Calculations on tetrakis(dimethylamido)molybdenum adsorbed on a full inhibitor layer of butanethiol (bound by BuSH → C4H9S* + ½ H2; 6.1 per nm²) on clean (110) surface of tungsten (1.48 nm² surface unit cell) with rev-vdW-DF2//r2SCAN+rVV10 (remark: not checked against measurements) yield an adsorption energy for molecular (undissociated) adsorption, negative if favourable of -0.39 eV.

Calculations on the reaction [C6H6N]H* + Ru(EtCp)2 → [C6H6N]Ru(EtCp)* + EtCpH (Ru(EtCp)2 = bis(ethylcyclopentadienyl)ruthenium) at a full inhibitor layer of aniline (bound by aniline → aniline*; 0.9 per nm²) on amorphous Al₂O₃ surface with 7.2 F atoms per nm² (1.11 nm² supercell, gas pressure 10 Pa) with transition-state theory on ωB97M-V//r2SCAN+rVV10 (remark: not checked against measurements; one patch of a glass that a learned potential made; the separated products may be too high; the slab has a lower form; with estimated vibrations) yield an activation energy from the local Arrhenius slope for gaseous product desorption at 250 °C of 0.98 eV and a base-10 logarithm of the product desorption rate constant in s⁻¹ at 250 °C of 8.7.

With r2SCAN+rVV10, we obtain for the reaction Ru(EtCp)* + H2 → RuH(EtCp)* + H* (with that H on an atom that held the fragment) on methylated amorphous SiO2 (a model of SiOCH), with 2.8 Si-CH3 and 1.4 OH per nm², carrying the product of O-H* + Ru(EtCp)(NC4H4) → O-Ru(EtCp)* + pyrrole (1.45 nm² surface unit cell) (remark: not checked against measurements; one patch of a glass that a learned potential made; the reference surface relaxed to a lower form; the slab may have a lower form) an Ea from the adsorbed state of 1.07 eV, a transition-state energy referenced to the reactants at infinite separation of 0.48 eV and an energy change of reaction from isolated reactants to adsorbed products of 0.40 eV.

Calculations on the reaction Ru(acac)3 → C15H20O6Ru* + H* (by C-H scission; Ru(acac)3 = tris(acetylacetonato)ruthenium) at a full inhibitor layer of (dimethylamino)trimethylsilane (bound by SiMe3(NMe2) → SiC5H14N* + ½ H2; 1.9 per nm²) on clean (0001) surface of ruthenium (1.57 nm² surface unit cell) with optB88-vdW//r2SCAN+rVV10 (remark: not checked against measurements; an unconfirmed saddle; the inhibitors move aside, over an unknown barrier) yield a transition-state energy referenced to the reactants at infinite separation of -0.13 eV, an Ea from the adsorbed state of 1.08 eV and a change in transition-state energy due to the inhibitor (inhibited − uninhibited, most favorable site on each) of 2.58 eV.

Calculations on the reaction [C4H7O2]* + Mo(CO)6 → [C4H7O2]Mo(CO)5* + CO at a full inhibitor layer of butanoic acid (bound by nPrCOOH → C4H7O2* + ½ H2; 5.6 per nm²) on TiN(100) (clean surface) (1.78 nm² supercell, gas pressure 10 Pa) with transition-state theory on optB88-vdW//r2SCAN+rVV10 (remark: not checked against measurements; from a constrained structure, not a true saddle; with estimated vibrations) yield a common logarithm of the forward reaction rate coefficient (per second, from the adsorbed state) at 250 °C of -49.6.

With transition-state theory on rev-vdW-DF2//r2SCAN+rVV10, we obtain for the reaction Ru(tmm)(CO)3 → Ru(CO)3* + tmm* (Ru(tmm)(CO)3 = tricarbonyl(trimethylenemethane)ruthenium) at a full inhibitor layer of octylphosphonic acid (bound by OctPO3H2 → PC8H18O3* + ½ H2; 5.4 per nm²) on bare Cu(111) (1.48 nm² cell, gas at 10 Pa) (remark: not checked against measurements; a structure isn't fully relaxed; a surface atom is drawn up, over an unknown barrier; from a constrained structure, not a true saddle; its electronic state is in doubt; the final products' energy is unknown; the inhibitors move aside, over an unknown barrier; with estimated vibrations) a log10(r_net / s⁻¹) per site at 150 °C, competing reactions neglected of -51.5, a log10(r_net / s⁻¹) per site at 250 °C, competing reactions neglected of -41.7 and a log10(r_net / s⁻¹) per site at 350 °C, competing reactions neglected of -35.1.

Calculations on H2 adsorbed on amorphous HfO2 with 6.7 OH per nm², carrying the product of O-H* + MoOF4 → O-MoOF3* + HF (1.19 nm² cell, gas at 10 Pa) with transition-state theory on r2SCAN+rVV10 (remark: not checked against measurements; one patch of a glass that a learned potential made; the precursor's own reaction is doubtful) yield a log10 of the equilibrium fractional coverage by the intact molecule at 250 °C, ignoring reactions of -7.9.

With transition-state theory on r2SCAN+rVV10, we obtain for tricarbonyl(trimethylenemethane)ruthenium adsorbed on a full inhibitor layer of butylphosphonic acid (bound by BuPO3H2 → PC4H10O3* + ½ H2; 5.4 per nm²), less one molecule per cell, on bare Co(0001) (1.47 nm² cell) (remark: not checked against measurements; with estimated vibrations) a log10 of the rate coefficient for molecular desorption in s⁻¹ at 150 °C of 12.3.

With rev-vdW-DF2//r2SCAN+rVV10, we obtain for dimethylbis(methylcyclopentadienyl)hafnium adsorbed on bare Mo(110) (1.12 nm² cell) (remark: this method missed its lab check on desorption; the adsorbed molecule has a nearly broken bond) an adsorption energy for molecular (undissociated) adsorption, negative if favourable of -2.09 eV.

With transition-state theory on rev-vdW-DF2//r2SCAN+rVV10, we obtain for the reaction Hf(MeCp)2Me(OMe) → Hf(MeCp)2(OMe)* + Me* (opening one of the surface's Si-N bonds; Hf(MeCp)2Me(OMe) = methoxo(methyl)bis(methylcyclopentadienyl)hafnium) on amorphous Si₃N₄ with 4.3 × 10¹⁴ F/cm² and 4.3 × 10¹⁴ NH/cm² (1.16 nm² supercell, gas pressure 10 Pa) (remark: this method missed its lab check on sticking probabilities; its edge-sharing tetrahedra may be unusually reactive; one patch of a glass that a learned potential made; the saddle may be that of another motion; the slab has a lower form; with estimated vibrations) a common logarithm of the forward reaction rate coefficient (per second, from the adsorbed state) at 250 °C of -1.0.

With transition-state theory on ωB97M-V//r2SCAN+rVV10, we obtain for the reaction O-[C3H9Si]* + HfCl4 → O-HfCl3* + [C3H9Si]Cl at a full inhibitor layer of (dimethylamino)trimethylsilane (bound by SiMe3(NMe2) + H* → SiC3H9* + C2H7N; 2.8 per nm²), less one molecule per cell, on wurtzite ZnO(0001) surface hydroxylated with 5.6 OH/nm² at bridging sites (1.44 nm² supercell, gas pressure 10 Pa) (remark: not checked against measurements; an unconfirmed saddle; the polar slab has an unscreened field; with estimated vibrations) a common logarithm of the forward reaction rate coefficient (per second, from the adsorbed state) at 250 °C of -10.7.

Calculations on the reaction NiCp2 → NiC10H10* (in which the surface's Si-Si bond parts; NiCp2 = bis(cyclopentadienyl)nickel) on Si(100)-(2×1):H with one H per dimer atom (1.18 nm² surface unit cell) with r2SCAN+rVV10 yield a length of the new C-Si bond in the product (shorter of two) of 1.92 Å and a length of the new C-Si bond in the product (longer of two) of 1.92 Å.

With r2SCAN+rVV10, we obtain for the reaction HfCp2Me2 → Hf(C5H5)2Me* + Me* (HfCp2Me2 = bis(cyclopentadienyl)dimethylhafnium) on OH-terminated wz-CoO(0001), 5.7 bridge-bonded OH per nm², a model for cobalt's native oxide (1.40 nm² surface unit cell) (remark: this method missed its lab check on barriers; a lower path may exist) an Ea from the adsorbed state of 0.46 eV and a transition-state energy referenced to the reactants at infinite separation of -0.39 eV.

Calculations on the reaction HfCpCl3 → C5H4Cl3Hf* + H* (by C-H scission, on the surface's metal atoms; HfCpCl3 = trichloro(cyclopentadienyl)hafnium) on bare cubic TaN(100), distorted (1.54 nm² surface unit cell) with optB88-vdW//r2SCAN+rVV10 (remark: not checked against measurements; a structure isn't fully relaxed; its electronic state is in doubt; the ideal slab's distortion is peculiar to this cell) yield an energy change of reaction from isolated reactants to adsorbed products of -3.67 eV.